DFT results

Task: estimate the r2SCAN meta-GGA result for CuCoSCl in I212121.
Answer: density 4.11 g/cm3, energy relative to competing phases 79 meV atom⁻¹ and cohesive energy of the solid 3.75 eV/atom

Task: estimate the r2SCAN+rVV10 result for rutile nickel(IV) oxide (NSP calculation).
Answer: density 5.84 g/cm3, cohesive energy of the solid 4.36 eV/atom and DOS(E_F) 0.842 per eV per atom